- an O vacancy near the interface of SiO2 on 4H-SiC(1-100), 1.3 Å into the amorphous SiO2 from interface 1, at a site bonded to 2 Si: TASK (remark: one site in one model; one charge is only metastable; its rebonding leaves an atom further out short of a bond; not converged with the cell's size; the same calculation in HSE06 missed its lab check) +2/0 CTL referenced to the 4H-SiC VBM -0.61 eV